Simulation summary

formula; symmetry; case; theory; remark; mean in-plane stress (negative in compression) [GPa]
BaPbSn2O6; #123; +1.6% biaxial (001) strain at constant perpendicular cell length; DFT-PBE; -; 4.845
GeSi2; #15; biaxially strained by -3.6% in the (001) plane; DFT-PBE; -; -8.137
Sn2GeTe3; #164; biaxially strained by +1% in the (11-20) plane; DFT-PBE; -; 0.884
WS3; Pm-3m; -1.2% biaxial strain in the (111) plane; optB88-vdW; -; -1.322
TiOsP; P-62m; -3% biaxial strain in the (10-10) plane, other dimensions held; DFT-r2SCAN; -; -20.65
In3GaN4; P63mc; +2% biaxial strain in the (10-10) plane, other dimensions held; DFT (LDA); -; 6.648
Si2GeO6; C222; -2.4% biaxial strain in the (001) plane; DFT-PBE; -; -2.830
Zn2SeTe; #160; biaxially strained by +1.2% in the (0001) plane; DFT-PBEsol; doubtful; 1.283
SnGe2SeTe2; #44; +3.6% biaxial (001) strain at constant perpendicular cell length; DFT-PBE; -; 3.128
GeSiO4; I-4; -3% biaxial strain in the (001) plane; rigid-ion Morse (force field); -; -1.853
SiGe5N8; Pm; +3% biaxial strain in the (001) plane; DFT-r2SCAN; -; 10.77
Cd2SeTe; #156; biaxially strained by +3% in the (0001) plane; DFT-PBE; -; 1.907